Computed values

hybrid DFT (HSE06) run on tetragonal Y4ZnGe3 in P4/mmm (remark: doubtful: it includes the strain energy of another functional's geometry) finished: heat of formation = -0.62 eV per atom
DFT (PBEsol) run on monoclinic ordered Sr0.75Ca0.25Se2 in P2, [001] axis strained by +2.4%, remaining dimensions unchanged (remark: without LO-TO splitting) finished: highest Γ-point phonon frequency = 230 cm-1
DFT (r2SCAN) run on hexagonal MoRu5 in P-62m finished: resistivity ρ at 300 K = 15.2 uOhm cm
HISS run on orthorhombic AuGaSSe in I2_12_12_1 finished: electron effective mass m* = 0.12 m0
DFT (r2SCAN) run on Cu3Au-type HfPt3 finished: lattice parameter a = 4.007 Å, mass density = 19.71 g/cm3, average nearest-neighbor distance = 2.833 Å
PET-MAD-S 1.6 (machine-learned potential) run on cubic RhPdCuAl in F-43m, P = 3 GPa finished: frequency of the lowest Γ-point optical mode (negative values denote imaginary frequencies) = 181.9 cm-1
PET-OMat-S+D3(BJ) (machine-learned potential) run on orthorhombic CaSn2Se3 in Immm, +2.25% shear deformation between [001] and [010] finished: frequency of the lowest Γ-point optical mode (negative values denote imaginary frequencies) = 44.51 cm-1
DFT (r2SCAN) run on rhombohedral ThOsH6 in R-3m, P = 6 GPa finished: volume per atom = 8.2 A^3/atom